Hf2N (#136), (110)-oriented surface
functional: r2SCAN
work function φ: 3.57 eV

Hf3Zn5 (#63), (112)-oriented surface
functional: r2SCAN
work function φ: 4.27 eV